* Ta(CH3)3Cl(a) → Ta(CH3)2Cl(a) + CH3(a) on Al-terminated Al3Ta(110) with 2.9 adsorbed C2H5 per nm², 1.4 nm² cell: RPBE//rev-vdW-DF2 (remark: this method puts whole depositions too far uphill) reaction energy relative to isolated adsorbed species, without coadsorbate interactions -0.18 eV
* amorphous In-Ga-Zn-O (In:Ga:Zn = 2:1:3), In atom (bonded to 6 O; 2.66 Å from the defect) at interstitial H (charge +1; as a hydroxyl; nearest metals Zn at 2.4 Å, Zn at 2.4 Å, In at 2.5 Å, In at 2.6 Å and In at 2.7 Å): DFT (r2SCAN) (remark: not checked against measurements; a learned potential made the glass; without the cell's charged background, about 0.2 eV higher per unit of positive charge; with the core hole its sign may differ) In 1s XPS binding energy shift (initial-state approximation) referenced to the mean of all In sites in the defect-free film 0.23 eV, initial-state In 1s core-level binding energy shift relative to the same atom in the defect-free structure 0.15 eV
* reaction TiCpCl3* → Ti(cyclo[CCHCHCHCH])Cl3* + H* on Si-terminated C54-TiSi2(111) precovered with 17.6 Ti per nm², 1.36 nm² cell: harmonic transition-state theory on RPBE//rev-vdW-DF2 (remark: the program warned about an electronic state; an adsorbed state may be short-lived; it may split as it lands; only an estimate, as no saddle converged; may be too fast, as any rise to the separated fragments isn't counted; further bonds break past the saddle) log10(k1/s⁻¹), forward step, T = 200 °C 9.3, log10(k1/s⁻¹), forward step, T = 300 °C 10.0, log10(k1/s⁻¹), forward step, T = 400 °C 10.5
* Ar at the Σ13 (510) symmetric tilt grain boundary about [001] in bcc Mo, one solute atom per 0.76 nm²: DFT (r2SCAN) (remark: only its sign was checked against measurements) Δ(2γ_int) per solute atom in the Rice-Wang model, solute in the as-cleaved position (negative = embrittling) -5.88 eV, areal change in separation energy caused by the solute, with no solute rearrangement to other sites on the fracture surface -1.24 J/m^2